{"formula": "one germanium atom incorporated on the silicon sublattice in the outermost plane of the silicon-terminated (021) face of ZrSi₂", "case": "axes c < a < b", "xc": "RPBE on rescaled rev-vdW-DF2 geometries", "remark": "the same calculation in rev-vdW-DF2 missed its lab check on pure metals", "reaction energy ΔE for host + Ge(s) → Ge-substituted host + Si(s) [eV]": -0.27, "impurity segregation energy, E(this site) − E(same site type 5.6 Å deep) [eV]": -0.49}